Simulation summary

- cubic lanthanum aluminate: HSE06 calculated band gap 4.9 eV [measured: LaAlO3 (perovskite, R-3c): band gap 5.6 eV]